Calculated properties

## PbSiGe10 (P1, triclinic)
SCAN results
E_form: 0.2 eV atom⁻¹

## TiMoC (P3m1, trigonal)
PET-OMAD-S (machine-learned potential) results
E_form: -0.6 eV atom⁻¹

## Bi4S3Te3 (Cm)
RPBE+D3 results
remark: doubtful: it includes the strain energy of another functional's geometry
E_form: -0.3 eV atom⁻¹

## Bi2ScSbS3Te3 (Cm, monoclinic)
r2SCAN+rVV10 results
remark: doubtful: it includes the strain energy of another functional's geometry
E_form: -0.7 eV atom⁻¹

## HfTi2N3 (P2/m, monoclinic)
r2SCAN meta-GGA results
E_form: -1.9 eV atom⁻¹

## In2AlSb3 (I-4m2, tetragonal)
DFT (PBE) results
E_form: -0.1 eV atom⁻¹

## SnSi2Ge3 (P3m1, trigonal)
DFT (PBE) results
E_form: 0.1 eV atom⁻¹

## In6Ga6AsP2Sb9 (P1, triclinic)
DFT-LDA results
remark: doubtful: it includes the strain energy of another functional's geometry
E_form: -0.1 eV atom⁻¹

## Pd2NiIr5Si8 (Cm)
MACE-MPA-0 (machine-learned potential) results
E_form: -0.7 eV atom⁻¹

## HfSnO4 (Pmma, orthorhombic)
DFT (PBEsol) results
E_form: -2.4 eV atom⁻¹

## zirconium orthogermanate (Cmmm, orthorhombic)
SevenNet-0+D3(BJ) (machine-learned potential) results
E_form: -2.5 eV atom⁻¹

## AlBN2 (R3m, rhombohedral)
revPBE results
remark: doubtful: it includes the strain energy of another functional's geometry
E_form: -0.8 eV atom⁻¹